DFT results

[r2SCAN+rVV10] C (R-3m), started as R-3m (form 1): energy relative to the P63/mmc structure = 5.80 meV/atom
[rSCAN] BN (Fmm2) (remark: doubtful: it includes the strain energy of another functional's geometry): energy relative to the P63/mmc structure = -0.37 meV/atom
[LDA (VWN)] TiP (Fm3̄m), initially in the B1 phase (remark: doubtful: it includes the strain energy of another functional's geometry): energy relative to the P63/mmc structure = -45.21 meV/atom
[DFT-LDA] body-centered cubic Mg (remark: doubtful: it includes the strain energy of another functional's geometry): energy relative to the P63/mmc structure = 16.46 meV/atom
[DFT (r2SCAN)] SrMg₂ (Cmcm) (remark: doubtful: it includes the strain energy of another functional's geometry): energy relative to the P63/mmc structure = 86.13 meV/atom
[PBE+D3(BJ)] ZnS (P63/mmc), started as NiAs type: energy relative to the P63/mmc structure = 11.28 meV/atom
[DFT (PBEsol)] Hf2N2S (Immm): energy relative to the P63/mmc structure = 71.64 meV/atom
[PET-OMat-S (machine-learned potential)] WC-type VN: energy relative to the P63/mmc structure = -68.30 meV/atom